r2SCAN meta-GGA gives SrMg4Ag (Cmcm, orthorhombic) a magnetic moment per atom of 0.00 μ_B/atom. r2SCAN+U gives LiMnB2O5 (P2_1/c, monoclinic) a magnetic moment per atom of 0.00 μ_B/atom. r2SCAN meta-GGA predicts that CuAs (P6_3/mmc, hexagonal) has a magnetic moment per atom of 0.00 μ_B/atom. r2SCANh gives Sc7In24SbS48 (R3, rhombohedral) a magnetic moment per atom of 0.00 μ_B/atom. r2SCAN+rVV10 predicts that KErBr4 (P2/c, monoclinic) (remark: 4f moments left out) has a magnetic moment per atom of 0.00 μ_B/atom. r2SCAN meta-GGA predicts that CsGeVS5 (P-1, triclinic) has a magnetic moment per atom of 0.00 μ_B/atom. r2SCAN+rVV10 predicts that Er2TeS (R3m) (remark: 4f moments left out) has a magnetic moment per atom of 0.00 μ_B/atom. r2SCAN meta-GGA gives MnFe2Ga3 (P4/mmm, tetragonal) a magnetic moment per atom of 0.00 μ_B/atom. r2SCAN meta-GGA predicts that HgGa4P4Se (R3m, rhombohedral) has a magnetic moment per atom of 0.00 μ_B/atom. r2SCAN meta-GGA predicts that Mn16NiRh15Si16 (Cm, monoclinic) has a magnetic moment per atom of 1.27 μ_B/atom. r2SCAN meta-GGA gives L12 FePt3 (Pm-3m) a magnetic moment per atom of 0.00 μ_B/atom. In the lab, FePt3 (disordered fcc, Fm-3m) shows a saturation moment per atom of 1 μB (disordered by cold working, low temperature). HSE06 hybrid DFT gives BaGaN (C2/m, monoclinic) a magnetic moment per atom of 0.00 μ_B/atom. r2SCAN+rVV10 predicts that Ba12Ga3O4 (Im-3, cubic) has a magnetic moment per atom of 0.00 μ_B/atom. r2SCAN meta-GGA predicts that Sc2VTe4 (C2/m, monoclinic) has a magnetic moment per atom of 0.00 μ_B/atom. HSE06 hybrid DFT gives K2Cu2SnTe4 (Fmm2) a magnetic moment per atom of 0.00 μ_B/atom. r2SCAN meta-GGA predicts that Sr2TiPt7P3 (I-4m2, tetragonal) has a magnetic moment per atom of 0.00 μ_B/atom. DFT (PBEsol) gives Ac4GeTe3 (Cmmm, orthorhombic) a magnetic moment per atom of 0.00 μ_B/atom. r2SCAN meta-GGA gives AlGePo (R-3m, rhombohedral) a magnetic moment per atom of 0.00 μ_B/atom. r2SCAN+U gives AgMnVO4 (Pnma, orthorhombic) a magnetic moment per atom of 0.00 μ_B/atom. r2SCAN meta-GGA gives Lu4Hf3O12 (P-1, triclinic) a magnetic moment per atom of 0.00 μ_B/atom. r2SCAN meta-GGA predicts that SrRh2Zn9 (I4_1/amd, tetragonal) has a magnetic moment per atom of 0.00 μ_B/atom. r2SCAN meta-GGA predicts that Mg13In3 (Amm2, orthorhombic) has a magnetic moment per atom of 0.00 μ_B/atom. r2SCAN meta-GGA predicts that NiCrO4 (Cmcm, orthorhombic) has a magnetic moment per atom of 0.00 μ_B/atom. r2SCAN meta-GGA gives Sc3Ir4In (R-3m, rhombohedral) a magnetic moment per atom of 0.00 μ_B/atom.